First-principles data

## (10-14) surface of MnCl2, reaction Mn(PEt3)2* + 2 Cl* → Mn vacancy + MnCl2(PEt3)2(g) at a top Mn atom (originally bonded to 5 Cl), lateral cell area of 1.58 nm²
rev-vdW-DF2//r2SCAN+rVV10 results
remark: not checked against measurements; a state may be metastable
energy required for desorption of the etch product: 1.82 eV

## six-coordinate site of α-AlF3(01-12), reaction Al(CF3COO)* + 2 F* → Al vacancy + AlF2(CF3COO)(g) at a top Al atom (originally bonded to 6 F), lateral cell area of 1.92 nm²
rev-vdW-DF2//r2SCAN+rVV10 results
remark: not checked against measurements
energy required for desorption of the etch product: 5.57 eV

## fluorinated (-111)-oriented slab of monoclinic ZrO2 with 18.0 × 10¹⁴ fluorine atoms per cm², reaction Zr(N2H4)* + 4 F* → Zr vacancy + ZrF4(N2H4)(g) at a top Zr atom (originally bonded to 6 F; already out on the surface, 6.4 Å from its lattice site), reconstructed surface, 1.33 nm² cell
HSE06-D3(BJ)//r2SCAN+rVV10 results
remark: not checked against measurements; a state may be metastable; includes a rearrangement of the surface; the surface has many rebuilt forms, and lower ones may exist; the surface is metastable, as it has a lower form
energy required for desorption of the etch product: 2.74 eV

## fluorinated bixbyite Y2O3(111), with 3.1 F per nm², reaction Y(TMEDA)* + 3 F* → Y vacancy + YF3(TMEDA)(g) (TMEDA = tetramethylethylenediamine) at a top Y atom (originally bonded to 3 O and 3 F), 1.94 nm² cell
r2SCAN+rVV10 results
remark: not checked against measurements
energy required for desorption of the etch product: 7.54 eV